Computed values

We ran r2SCAN on AlN3Nd2 [#15] and found that its density is 6.79 g/cm³ and its energy above competing phases is 47 meV/atom. We ran HSE06 on Al8As15In8Sb [#17] and found that its calculated band gap is 1.33 eV. When barium oxide [#194] is calculated with HSE06, the calculated least direct gap is 3.75 eV and the calculated band gap with spin-orbit coupling is 3.70 eV. As measured, BaO (NaCl type, Fm-3m) has a smallest direct gap of 3.98 eV (single crystal, 2 K, direct gap at X point). As measured, BaO (rocksalt, Fm-3m) has a band gap of 4.0 eV. When Na13Nb4O17 [#2] is calculated with HSE06, the calculated least direct gap is 3.18 eV.